First-principles data

formula  symmetry  functional  result  lab value
lead hafnium sulfide PbHfS3  Pnma, no. 62  HSE  computed minimum vertical gap between the valence and conduction bands 1.92 eV; computed SOC-corrected band gap 1.62 eV  -
CsGaS2-mC64  -  HSE  computed minimum vertical gap between the valence and conduction bands 3.75 eV; computed SOC-corrected band gap 3.75 eV  -
Rb6Al3H4F11  Pmm2  HSE  computed minimum vertical gap between the valence and conduction bands 6.94 eV; computed SOC-corrected band gap 6.89 eV  -
Be2O3Sr2Te  P-6, no. 174  HSE  computed minimum vertical gap between the valence and conduction bands 3.54 eV; crystal density 4.00 g/cm^3  -
Al10Gd12Mg3O48Si6  R-3, no. 148  HSE  computed minimum vertical gap between the valence and conduction bands 5.66 eV  -
barium lutetium telluride BaLu2Te4  R-3m, no. 166  HSE  computed minimum vertical gap between the valence and conduction bands 2.09 eV  -
clinoenstatite (MgSiO3)  P21/c  HSE  computed minimum vertical gap between the valence and conduction bands 6.72 eV  MgSiO3 (enstatite, Pbca): band gap 8.8 eV (300 K, normal-incidence specular reflectance)
silver niobium selenide AgNb2Se4  Cmce, no. 64  HSE  computed minimum vertical gap between the valence and conduction bands 0.47 eV  -
rubidium vanadium nitride RbVN2  C2/c, no. 15  HSE  computed minimum vertical gap between the valence and conduction bands 2.23 eV  -
lithium aluminum telluride LiAlTe2  Pna21, no. 33  HSE  computed minimum vertical gap between the valence and conduction bands 3.28 eV; computed SOC-corrected band gap 2.84 eV  -
cesium copper aluminum chloride Cs2CuAlCl6  P-1, no. 2  HSE  computed minimum vertical gap between the valence and conduction bands 4.86 eV; computed SOC-corrected band gap 4.74 eV; crystal density 2.67 g/cm^3; ΔE vs. competing phases 10 meV/atom  -
rock-salt BaS  Fm-3m, no. 225  HSE  computed minimum vertical gap between the valence and conduction bands 3.27 eV; computed SOC-corrected band gap 3.08 eV; crystal density 4.27 g/cm^3; ΔE vs. competing phases -324 meV/atom  smallest direct gap 3.94 eV (NaCl type, single crystal, 2 K, direct gap at X point), band gap 3.78 eV, density 4.25 g/cm³ (cubic, 298 K)
AlO21Si5TiY5  P1, no. 1  PBE0  computed minimum vertical gap between the valence and conduction bands 6.67 eV; crystal density 3.98 g/cm^3; ΔE vs. competing phases 36 meV/atom  -
bismuth tantalum oxide BiTa3O9  P21/m, no. 11  r2SCANh  computed minimum vertical gap between the valence and conduction bands 4.16 eV; crystal density 8.93 g/cm^3; ΔE vs. competing phases 15 meV/atom  -
Ce4CuO9  Fmmm  HSE  computed minimum vertical gap between the valence and conduction bands 2.70 eV  -
CaLiLuMg3N4  Pc, no. 7  HSE  computed minimum vertical gap between the valence and conduction bands 3.47 eV; computed SOC-corrected band gap 3.46 eV  -